DFT results

[HSE06 on r²SCAN+rVV10 geometries] Nb,N-codoped polar orthorhombic ZrO₂ (Pca2₁) with Nb on 3.12% of cation sites and N on 1.56% of anion sites, zero stress, single Zr₃₁NbO₆₃N SQS, homogeneous polarization switching via Pbcm, O ions crossing the cation planes: theoretical band-gap energy (at the transition state) = 4.68 eV
[r2SCAN] yttrium- and titanium-doped Pca2_1 Hf₀.₅Zr₀.₅O₂ with the two dopants on 12.5% and 6.25% of the cation sites respectively and 3.12% of the O sites vacant for charge compensation, fully relaxed Hf₁₃Zr₁₃Y₄Ti₂O₆₂ supercell, one special quasi-random structure (remark: not checked against measurements): theoretical band-gap energy (counting any defect levels) = 3.37 eV
[LDA] perovskite BaTiO3 with 2 Ca for Ba in 8 formula units, one quasi-random cell, stress-free, space group P4mm (remark: not checked against measurements): theoretical band-gap energy = 1.89 eV
[LDA] zinc blende Al0.75Sc0.25N with Mg on 18.8% of the cation sites and compensating vacancies on 6.25% of the N sites, stress-free, one quasi-random Al27Sc12Mg9N45 cell (remark: the same calculation in HSE06 missed its lab check): theoretical band-gap energy (counting any defect levels) = 1.16 eV
[HSE06] tetragonal (P42/nmc) ZrO2 with Ce on 12.5% of the cation sites, with the dopants clustered on neighbouring sites, stress-free, Zr28Ce4O64 cell (remark: not checked against measurements): theoretical band-gap energy (counting any defect levels) = 4.23 eV
[LDA] wurtzite AlN with Li on 8.33% of the cation sites and P on 8.33% of the cation sites, stress-free, one quasi-random Al40Li4P4N48 cell (remark: the same calculation in HSE06 missed its lab check): theoretical band-gap energy (counting any defect levels) = 1.48 eV
[HSE06 on r²SCAN+rVV10 geometries] orthorhombic antipolar HfO₂ (space group No. 61, Pbca) containing germanium on 18.8% of its cation sites, fully relaxed Hf₂₆Ge₆O₆₄ supercell, one special quasi-random structure (remark: not checked against measurements): theoretical band-gap energy (counting any defect levels) = 4.96 eV
[r²SCAN+rVV10] wurtzite GaN doped with 25% Sc on the cation sites, (0001) film, εxx = εyy = +1%, single SQS cell (Ga₃₆Sc₁₂N₄₈) (remark: the same calculation in HSE06 missed its lab check): theoretical band-gap energy (counting any defect levels) = 2.67 eV